Calculations on Cs4V2S5 (Cm) with PET-OMat-S (machine-learned potential) yield a mean atomic volume of 43.6 Å³/atom.
With DFT-r2SCAN, we obtain for 2H-AlP (-1.2% (11-20) biaxial strain) a strain component in the direction normal to (11-20) of 0.815 %.
Calculations on double perovskite Cs2AgInBr6 with DFT-PBE yield a mean atomic volume of 35.6 Å³/atom.
With SevenNet-l3i5 (machine-learned potential), we obtain for GaAlO3 (Cm) (-1% (100) biaxial strain) a mean atomic volume of 10.2 Å³/atom.
Calculations on KCdI3 (Pm-3m) (under 2 GPa) with DFT-PBEsol yield an average DOS within approximately ±0.2 eV of the Fermi level of 0.281 states/eV per atom.
Calculations on ZnSnN2 (Pca21) with rev-vdW-DF2 (remark: doubtful: it includes the strain energy of another functional's geometry) yield an energy difference ΔE with respect to the Pna21 ordered configuration of 71.03 meV per atom.
Calculations on MnFe2 (P-3m1) (-3% (0001) biaxial strain) with PET-OMat-S (machine-learned potential) yield an E_strained − E_unstrained of 7.285 meV per atom and an average in-plane stress (tensile positive) of -6.904 GPa.
Calculations on LaSb5O12 (R-3m) (under biaxial strain of +1.5% in the (0001) plane, other dimensions fixed) with DFT-PBEsol yield a calculated direct band gap of 3.151 eV.